Calculated properties

| Compound | Space group | Theory | avg. Bader charge (Ca) [e] | avg. Bader charge (Mn) [e] | avg. Bader charge (Cu) [e] | avg. Bader charge (Ge) [e] |
|---|---|---|---|---|---|---|
| tetragonal Ca2MnCu3Ge4 | P-4m2, no. 115 | DFT-r2SCAN | 1.41 | 0.53 | -0.30 | -0.61 |